Crystal	Symmetry	System	Functional	Remark	Surface energy [J/m^2]
La-Pd compound La3Pd	Pnma	(100)-oriented surface, 7.2 Å thick film	HISS	doubtful: it includes the strain energy of another functional's geometry	0.84
gold indium antimonide (Au4In3Sb3)	P3m1	(11-20)-oriented surface, 9.1 Å thick film	PBEsol	-	0.62
Mg-Sc-Al compound MgSc4Al5	P4/mmm	(101)-oriented surface, 12.5 Å thick film	HSE06	doubtful: it includes the strain energy of another functional's geometry	1.41
cadmium zinc selenide (CdZn2Se3)	P31m	(10-10)-oriented surface, 18.4 Å thick film	PBEsol	-	0.32
CoPS	P2_1/c	(010)-oriented surface, 8.0 Å thick film	LDA	-	1.89
Hf2NbCN2	I4mm	(110) surface, 11.2 Å film	r2SCAN	-	1.60
Zr-Au compound ZrAu	P4/nmm	(101)-oriented surface, 12.2 Å thick film	HSE06	doubtful: it includes the strain energy of another functional's geometry	1.99
Sc2SbSe	P-6m2	(11-20)-oriented surface, 5.9 Å thick film	mBEEF	doubtful: it includes the strain energy of another functional's geometry	0.97